Simulation summary

Task: estimate the HSE06 on r2SCAN geometries result for an H on metal at interstitial H (charge -1) in non-crystalline InGaZnO4 (remark: such values missed their lab check, which had only other elements; a learned potential made the glass; some sites aren't minima in HSE06; some sites include a lasting rearrangement of the glass; most sites probably have a lower form).
Answer: mean magnitude of the ²H quadrupolar coupling constant C_Q over 63 sites 0.064 MHz, lowest absolute value of C_Q(²H) across 63 sites 0.026 MHz, largest absolute ²H quadrupole coupling constant C_Q among 63 sites 0.108 MHz, variability (1 SD) in the magnitude of the ²H QCC (C_Q) across 63 sites 0.017 MHz, size of the quadrupole coupling C_Q of ²H (mean over the 4 sites where it's bonded to 1 Ga) 0.074 MHz and size of the quadrupole coupling C_Q of ²H (mean over the 15 sites where it's bonded to 1 Ga and 1 Zn) 0.067 MHz